## ScFe2Al4 [I4/mmm, No. 139]
r2SCAN results
density: 4.22 g/cm³